Calculated properties

We ran DFT-r2SCAN on F on O's site next to N on O's site in alpha-SnO (P4/nmm) (charge 0, C2 symmetry) and found that its mean N–Sn distance over 4 neighbors of the defect N atom in a 72-site cell with one k-point is 2.183 Å, its mean F–Sn distance over 2 neighbors of the defect F atom in a 72-site cell with one k-point is 2.300 Å and its total spin moment m$_{spin}$ is 0 μ_B.